Computed values

ScInN<sub>2</sub> (space group R3m) by DFT (PBE) => stiffness matrix element C13 80.08 GPa, stiffness matrix element C33 218.8 GPa, stiffness matrix element C44 36.01 GPa, VRH Poisson's ratio 0.341, aggregate compressional wave velocity V<sub>P</sub> 6.154 km/s, polycrystalline shear wave velocity 3.023 km/s